Simulation summary

At the rev-vdW-DF2 level, the reaction Ni(NO)* → Ni* + NO* on Ni/Si-terminated NiSi(010) (axes b < a < c) shows a Ni-N distance in the transition state (breaking bond) of 2.77 Å, a magnitude of the transition state's imaginary frequency (rigid slab) of 87 cm-1, a net Bader charge on the adsorbate in the transition state of -1.93 e and a zero-point correction to the forward barrier of -0.02 eV.